Calculated properties

When NaCuAl2Se4 (I-4) is calculated with PET-MAD-S 1.6+D3(BJ) (machine-learned potential), the lowest zone-center optical phonon frequency (negative if imaginary) is 57.54 cm-1.
We ran DSH on MgZn₂S₃ (Cmc2₁, orthorhombic) and found that its calculated Eg (direct) is 4.579 eV.
We ran GGA-PBEsol on Lu₂BiAsO₈ (C2, monoclinic) (+2.4% biaxial strain in the (001) plane, other dimensions held) (remark: without LO-TO splitting) and found that its highest phonon wavenumber at q = 0 (without LO–TO splitting) is 720 cm-1.
When Be₅S₄Te (I4̄m2, tetragonal) is calculated with GGA-PBEsol, the hole effective mass (harmonic mean over directions) is 0.445 mₑ, the Hill shear modulus is 58.61 GPa, the aggregate Young's modulus Y (VRH) is 143.6 GPa, the second-order elastic constant C11 is 177.9 GPa and the second-order elastic constant C12 is 27.11 GPa.
When LuSi2NbO8 (I-4m2) is calculated with LAK (remark: doubtful: it includes the strain energy of another functional's geometry), the formation energy is -3.18 eV/atom.
When Pt5Zn (Cmmm) is calculated with GGA-PBEsol, the bulk modulus is 260 GPa.
When SrCu₂O₂ (I4₁/amd, tetragonal) (-1.6% uniaxial strain along [110]) is calculated with GGA-PBEsol (remark: without LO-TO splitting), the highest phonon wavenumber at q = 0 (without LO–TO splitting) is 609 cm-1.
We ran DD-RSH-CAM on BaO₂ (barium dioxide) (Immm, orthorhombic) and found that its calculated Eg (direct) is 5.905 eV.
When CsNaMg₂Bi₂ (P4mm, tetragonal) is calculated with GGA-PBEsol (remark: doubtful: two programs disagree under PBEsol), the Poisson's ratio (Hill) is 0.309.
When LuCuO₂ (P6₃/mmc, hexagonal) is calculated with HLE16, the effective mass of electrons is 0.67 mₑ.
When FeCoAl₂ (Fm3̄m, cubic) is calculated with LDA (remark: without LO-TO splitting), the highest phonon wavenumber at q = 0 (without LO–TO splitting) is 378 cm-1.
We ran PET-OMAD-S (machine-learned potential) on HfWSi (Pnma) and found that its mean atomic volume is 16.2 A^3/atom.
When LaAgTe (P4/nmm, tetragonal) (+1.5% uniaxial strain along [100]) is calculated with r²SCAN, the mean atomic volume is 29.8 A^3/atom.
We ran vdW-DF3-opt2 on HfSnSe₂Te₂ (P3m1, trigonal) and found that its formation energy is -0.65 eV/atom.
When FeRu₃Ga₁₂ (Amm2, orthorhombic) is calculated with GGA-PBEsol, the transverse elastic wave velocity in the polycrystal is 3.072 km/s and the Debye temperature from elastic constants is 396.4 K.
When AsSeCl (P6₃mc, hexagonal) is calculated with LDA (VWN), the effective mass of electrons is 0.28 mₑ.